First-principles data

r2SCAN gives Sc2TaCo5B2 in P4/mbm an electrons per atom (filled shells, Sc 3d) of 1.9, a band centre from the Fermi level (filled shells, Sc 3d) of -2.56 eV, an electrons per atom (filled shells, Ta 5d) of 4.0, a band centre from the Fermi level (filled shells, Ta 5d) of -3.01 eV, an electrons per atom (filled shells, Co 3d) of 7.8 and a band centre from the Fermi level (filled shells, Co 3d) of -2.39 eV.
r2SCAN predicts that Sr2Fe2P2N in C2/m has a formation energy of -0.94 eV per atom.